Simulation summary

At the PET-OMAD-S (machine-learned potential) level, HfVB2 in Pmn21 (remark: without LO-TO splitting) shows a top zone-centre optical mode of 703 cm⁻¹. At the PBEsol level, beta-tin silicon in I41/amd (remark: without LO-TO splitting) shows a top zone-centre optical mode of 341 cm⁻¹. Experiment gives Si (Fd-3m) a highest zone-centre phonon of 523 cm⁻¹ (298 K, Raman scattering). According to revPBE+D3(BJ), Li3Ge in Fm-3m (remark: without LO-TO splitting) has a top zone-centre optical mode of 447 cm⁻¹. According to PBEsol, PdAu in R-3m (remark: without LO-TO splitting) has a top zone-centre optical mode of 200 cm⁻¹. At the MACE-MPA-0+D3(BJ) (machine-learned potential) level, Y7AlN8 in Cm (remark: without LO-TO splitting) shows a top zone-centre optical mode of 558 cm⁻¹. According to PET-OMat-S (machine-learned potential), Ca2Hf2SnCl5 in Immm (remark: without LO-TO splitting) has a top zone-centre optical mode of 226 cm⁻¹. According to PBE, MoSiC2 in P63mc (remark: without LO-TO splitting) has a top zone-centre optical mode of 760 cm⁻¹. At the PET-OMAD-S (machine-learned potential) level, CsAgPb2Br6 in P4/mmm (remark: without LO-TO splitting) shows a top zone-centre optical mode of 179 cm⁻¹.